Computed values

hexagonal CuIn₆Sb₂ (P6̄2m) | r2SCAN meta-GGA (remark: doubtful) | density of states within about 0.2 eV of the Fermi level 0.457 states/eV per atom
tetragonal CuMgSTe (P4/mmm), at 3 GPa | HSE06 hybrid DFT | density of states within about 0.2 eV of the Fermi level 0.283 states/eV per atom | mean Fermi velocity 6.692 10⁵ m/s
tetragonal GaMnNi₆ (P4/mmm), -2.4% uniaxial strain along [001], other dimensions held | rMS-RPBEl | density of states within about 0.2 eV of the Fermi level 0.593 states/eV per atom | spin polarisation near the Fermi level -21.47 % | largest spin moment on one atom 3.345 μB
monoclinic HfS₂Se₂Sn (Cm) | rVV10 | density of states within about 0.2 eV of the Fermi level 0.225 states/eV per atom | shear modulus (Hill average) 15.51 GPa | Young's modulus (Hill average) 39.90 GPa | Poisson's ratio (Hill average) 0.286
trigonal Al₂As₃In₂N (P3m1), on the lattice of In2Ga2NAs3 | vdW-DF-C09 | density of states within about 0.2 eV of the Fermi level 0.098 states/eV per atom
In4GaSb5 (R-3m) | TASK | density of states within about 0.2 eV of the Fermi level 0.534 states/eV per atom
tetragonal In₂RhV₅ (P4̄m2), +1.5% shear strain between [100] and [001] | r²SCAN-L | density of states within about 0.2 eV of the Fermi level 0.723 states/eV per atom
orthorhombic Au₂In₃Sb₂ (Fmm2) | v2-sregTM | density of states within about 0.2 eV of the Fermi level 0.427 states/eV per atom
rhombohedral C₂N₂TaTi₃ (R3̄m), +2.25% biaxial strain in the (10-10) plane, other dimensions held | SG4 | density of states within about 0.2 eV of the Fermi level 0.368 states/eV per atom
cubic Co₂InMn (Fm3̄m) | PBEsol+SOC | density of states within about 0.2 eV of the Fermi level 1.068 states/eV per atom | largest spin moment on one atom 3.020 μB | largest orbital moment on one atom, in size 0.024 μB
tetragonal Ni₂RuW (I4/mmm) | HSE06 hybrid DFT | density of states within about 0.2 eV of the Fermi level 0.709 states/eV per atom | mean Fermi velocity 3.577 10⁵ m/s
monoclinic Nb₄PtRu₅ (C2/m) | BEEF-vdW | density of states within about 0.2 eV of the Fermi level 0.685 states/eV per atom